Computed values

* orthorhombic Ni1 Ta1 Te5 in Cmcm: PBEsol+DMFT largest persistent d-electron local moment in the paramagnet 0.056 μB, instantaneous d-shell moment (maximum over sites) 0.998 μB, ratio of the quasiparticle effective mass to the band mass 1.053
* orthorhombic Fe2 Ni1 in Immm, +1% biaxial strain parallel to (010): PBEsol+DMFT largest persistent d-electron local moment in the paramagnet 1.672 μB, instantaneous d-shell moment (maximum over sites) 2.333 μB, ratio of the quasiparticle effective mass to the band mass 3.591